With r2SCAN+D3(BJ), we obtain for a neutral Nb antisite on the W site (site 2 of 2) in NbW₂MoSe₈ (Cm, No. 8) (pure-element reservoirs, 24-atom supercell) a formation energy of -1.0 eV.

Calculations on a substitutional Sn impurity at the Al site in CoPtNiAl (Cm, No. 8) (1 of 9 replaced) with DFT-r2SCAN yield an average DOS within approximately ±0.4 eV of the Fermi level of 0.776 states/eV per atom, a near-EF spin polarization of -47.42 %, a total spin moment per cell of 21.94 μB and a maximum local spin moment of 1.787 μB.

With r2SCAN+rVV10, we obtain for PdCu₄ (C2/m, No. 12) an enthalpy of formation of -0.1 eV/atom.

With DFT-HSE06, we obtain for an YO₂(010) slab (C2/m, No. 12) (3.7 Å thin film) an average nearest-neighbor distance of 1.885 Å, a film thickness t from the outermost nuclear positions of 1.989 Å and a min. internuclear distance of 1.454 Å.